First-principles data

Calculations on NaRhSe2 (R-3m) with PET-OMAD-S (machine-learned potential) yield an energy of formation of -0.68 eV/atom. Calculations on ordered BaGa1.5Al0.5 (Cm) with PBEsol+D3(BJ) yield a density of states within about 0.2 eV of the Fermi level of 0.500 states/eV per atom.